{"compound": "bare Rh(111)", "system": "surface Rh atom (bonded to 9 Rh, and to 2 C of the adsorbate; 0.2 Å above the adsorbate-free surface's top heavy atom; one of 2 alike) beside intact adsorbed thiophene, coverage 1.01 per nm²", "method": "RPBE ΔSCF on r²SCAN+rVV10 geometries", "remark": "its lab check passed, but had no case like this; at best metastable, as a reacted form is lower", "Rh 3d5/2 core-level binding energy relative to EF (calibrated against one experimental peak) [eV]": 307.25, "Rh 3d5/2 core-level shift with respect to the substrate line [eV]": 0.03}